Simulation summary

Formula, Space group, System, Method, Remark, Result
MnFeSSe, -, ultrathin sheet, WC, doubtful, average DOS within approximately ±0.2 eV of the Fermi level 0.492 states/eV per atom; spin polarisation in the vicinity of the Fermi level -8.04 %; largest atomic spin magnetic moment 2.419 μB
orthorhombic MnCoNi2, "Pmmm, orthorhombic", (001) in-plane biaxial strain of -1.6%, DFT (LDA), not the ground state; doubtful, volume per atom 10 A^3/atom